## tetragonal BaCaZr$_{2}$O$_{6}$ (I$\bar{4}$2m, tetragonal), on the lattice of SrCaZr2O6
DFT (r2SCAN) results
mean nearest-neighbor separation: 2.183 angstrom
average Ba-site bond length (8 nearest neighbors): 2.796 angstrom

## Pb2TiZrO6 (P4/mmm)
SevenNet-l3i5 (machine-learned potential) results
mean atomic volume: 13.7 Å³ per atom

## PrN (Fm-3m), -0.5% biaxial strain in the (001) plane
SevenNet-0 (machine-learned potential) results
remark: without LO-TO splitting
top zone-centre optical mode: 181 cm-1

## orthorhombic ordered Sn$_{0.75}$Ge$_{0.25}$O$_{2}$ (Cmmm, orthorhombic), +2% uniaxial strain along [010]
r2SCAN+rVV10 results
calculated direct gap E$_{g}$,dir: 1.429 eV

## trigonal In$_{3}$AlB$_{2}$N$_{6}$ (P31m, trigonal)
DFT (PBEsol) results
calculated direct gap E$_{g}$,dir: 0.902 eV

## tetragonal Pb$_{2}$SiN$_{4}$ (I$\bar{4}$2d, tetragonal)
PET-MAD-S 1.6 (machine-learned potential) results
mean atomic volume: 14.1 Å³ per atom

## cubic Mo$_{2}$Co (Fm$\bar{3}$m, cubic), at 6 GPa
AM05 results
mean atomic volume: 14.7 Å³ per atom

## trigonal ordered Mg$_{0.5}$Zn$_{0.5}$O (P3m1, trigonal), P3m1 order with 38% unlike pairs
rigid-ion Morse (force field) results
mean atomic volume: 11.8 Å³ per atom

## zinc-blende CdTe (F-43m), +4.5% shear strain between [110] and [001]
PBE+D3(BJ) results
strain-induced change in total energy: 4.053 meV per atom
τ$_{shear}$: 0.843 GPa

## tetragonal MoAg (P4/mmm, tetragonal), +1.2% biaxial strain in the (001) plane
DFT (LDA) results
mean atomic volume: 15.6 Å³ per atom

## CdNiSe2 (R3m), -0.8% biaxial strain in the (0001) plane
PET-OMat-S (machine-learned potential) results
mean atomic volume: 23.6 Å³ per atom

## hexagonal YLuSc$_{2}$O$_{6}$ (P$\bar{6}$m2, hexagonal)
DFT (PBE) results
mean atomic volume: 13.5 Å³ per atom